First-principles data

According to PBE0-D3(BJ) on r²SCAN+rVV10 geometries, the reaction Sn-O + H2O → Sn-OH + H-O of one molecule with one Sn-O bond in ZnSnO3 with an amorphous structure (at one representative 2.13 Å Sn–O bond, attacked Sn coordinated by 6 O, leaving O by 1 Zn and 2 Sn at 102° and 134° to that bond) (remark: a learned potential made the glass) has a calculated E_g(Γ) before the molecule arrives of 3.16 eV.